Computed values

| crystal | system | theory | remark | result |
|---|---|---|---|---|
| (001) face of silicon (2×1 structure, rest of the surface covered with H) | band of the symmetric Si-H stretch of SiH3 bonded to Ge (one mode per cell) at the reacting site after the step SiH3CH3(g) → SiH3* + CH3* (at the two atoms of one dimer (bare Ge and bare Ge)), cell area 2.4 nm² | DFT-PBEsol | not checked against measurements; the product may have lower forms; rough, from few k-points | total in-plane IR intensity per cell (both components added) 22 km/mol |
| SiO2 (amorphous, surface OH: 4.1 nm⁻²) | band of the umbrella of CH3 bonded to N (2 modes per cell) at the reacting site after the step O-H* + SiMe3(NMe2) → O-SiMe2(NMe2)* + CH4, cell area 1.5 nm² | rev-vdW-DF2 | not checked against measurements; one small patch, and a learned potential made the glass; the product may have lower forms | absolute IR intensity A per cell (E-field perpendicular to the surface) 0.3 km/mol |
| β-Si3N4(0001) with 6.0 NH2/nm² and 6.0 NH/nm² | band of the scissor of NH2 bonded to Si (mixed with the antisymmetric deformation of CH3 bonded to N; one mode per cell) at the reacting site after the step N-H* + SiMe2(NMe2)2 → N-SiMe2(NMe2)* + HNMe2, cell area 1.5 nm² | rev-vdW-DF2 | not checked against measurements; the product may have lower forms | absolute IR intensity A per cell (E-field perpendicular to the surface) 5.2 km/mol |
| Al2O3 (amorphous, surface OH: 7.2 nm⁻²) | band of the bend of OH bonded to Al (one mode per cell) at the reacting site before the step O-H* + SiMe3(NMe2) → O-SiMe3* + HNMe2, cell area 1.1 nm² | rev-vdW-DF2 | not checked against measurements; one small patch, and a learned potential made the glass | absolute IR intensity A per cell (E-field perpendicular to the surface) 99 km/mol |